ScHf3Pt2, (110) film, about 8 Å thick (on the ordered crystal's own axes) by rev-vdW-DF2 => work function 3.52 eV
tetragonal Co2Mg2Si (#127) by OFR2 => density of states within about 0.4 eV of the Fermi level 0.587 states/eV per atom
Sn2ZnY, thin (100)-oriented layer, about 9 Å thick, with germanium in place of the outermost tin by HISS => density of states within about 0.2 eV of the Fermi level 0.331 states/eV per atom
CoRuNi2Si2 (Pmn21) by MACE-MPA-0 (machine-learned potential) => transverse speed of sound in a polycrystal 3.215 km/s, elastic Debye temperature 475.0 K
Rb2KTeH (P4/mmm), neutral K interstitial, 40-atom cell, from the pure elements by GGA-PBEsol (remark: doubtful) => defect formation energy 2.38 eV
monoclinic Ni6CoHf2 (#12), (001) surface, 11.9 Å thin film by GGA-PBEsol => computed band gap 0.00 eV
rhombohedral Ga2InB2As5 (#160), Si substitutional on B (site 2 of 2), site fraction 1/8 by r²SCAN+D4 (remark: doubtful) => substitution energy -0.50 eV
triclinic CaAsP2 (#2) by r2SCAN meta-GGA => energy of formation -0.72 eV per atom
tetragonal BSi2P (#122) by HSE12s => computed smallest direct gap 0.902 eV
rhombohedral V2ZnMg3O8 (#166) by HSE06 hybrid DFT (remark: doubtful: the run may have ended in a false, metastable or unconverged electronic or spin state) => computed band gap 0.00 eV
trigonal Y3AsS2 (#164), (10-10) surface, 10.2 Å thin film by DFT-LDA (remark: doubtful: it includes the strain energy of another functional's geometry) => surface energy 1.45 J/m²
tetragonal CdO (#140), (110) surface, 10.8 Å thin film by HSE06 hybrid DFT => electron affinity 4.16 eV
Zr3Nb4N7 (Cm), neutral Nb vacancy (site 1 of 4), 42-atom cell, from the pure elements by GGA-PBEsol => defect formation energy 1.20 eV
Nb14RuPt (Cmmm), neutral H interstitial, 32-atom cell, from the pure elements by HSE06 hybrid DFT (remark: doubtful: it includes the strain energy of another functional's geometry) => defect formation energy -0.56 eV
Ta5Mo (C2/m), (100) surface, 4.9 Å film by r2SCAN meta-GGA => mean distance to the nearest neighbour 2.689 Å, distance between the film's outermost nuclei 2.822 Å, shortest distance between two atoms 2.678 Å
tetragonal Al4CoGd2Ge2 (#139), (001) surface, 9.7 Å thin film by HSE12s (remark: doubtful) => spin polarisation near the Fermi level 69.75 %
tetragonal NiPd5 (#123) by WC => net moment 0.31 μB per atom
monoclinic SrBa5S5O (#8) by r²SCAN+D3(BJ)-ATM (remark: doubtful) => mean electron mass 0.49 electron masses
hexagonal CuSrSb (#194), Lu substitutional on Sr, doped with 25% lutetium by r2SCAN meta-GGA => density of states within about 0.4 eV of the Fermi level 0.320 states/eV per atom
fergusonite NbYO4, Re substitutional on Y, site fraction 1/8 by HSE06 hybrid DFT => computed widest gap near the Fermi level 2.058 eV, computed gap between filled and empty levels 1.463 eV, net spin moment of the cell 2 μB [experiment: undoped NbYO4 (C2/c): optical gap 4.1 eV (absorbance spectrum)]
hexagonal GaPtCa (#187), neutral B in an interstitial position, 36 atoms per supercell, pure elements as reference by r2SCAN meta-GGA => defect formation energy 0.80 eV
Rb2PdP2 (Cmcm), (100) surface, 6.5 Å film by HSE06 hybrid DFT => computed band gap 1.04 eV
monoclinic Ti2Zr2Hf3N7 (#12) by r2SCAN meta-GGA => shortest distance between two atoms 2.155 Å
cubic Lu4C3 (#220) by AM05 => mean electron mass 0.13 electron masses
orthorhombic Cu2BaTe2 (#62) by PET-OMAD-S (machine-learned potential) => volume 25.0 Å³ per atom
trigonal PbCs2F6 (#164) by B1WC => computed widest gap near the Fermi level 5.549 eV, computed gap between filled and empty levels 5.549 eV
hexagonal GaRuU (#189), (10-10) surface, 17.4 Å thin film by BEEF-vdW => density of states within about 0.2 eV of the Fermi level 1.550 states/eV per atom, spin polarisation near the Fermi level 49.35 %, largest spin moment on one atom 2.071 μB
orthorhombic Ru6TiSi5 (#65), (010) surface, 6.2 Å thin film by r2SCAN meta-GGA => density of states within about 0.2 eV of the Fermi level 0.453 states/eV per atom
trigonal VLaN2 (#144), O substitutional on N, site fraction 1/18 by r²SCAN+rVV10 => density of states within about 0.4 eV of the Fermi level 0.606 states/eV per atom
tetragonal Al5Ni4Ti (#123) by DFT-LDA (remark: doubtful: it includes the strain energy of another functional's geometry) => energy of formation -0.65 eV per atom
orthorhombic VTi2Si3 (#38), (010) surface, 5.6 Å thin film by TASK => computed band gap 0.00 eV
TaW3Si8 (C2/m), (001) surface, 11.9 Å film by r2SCAN meta-GGA => surface energy 2.47 J/m²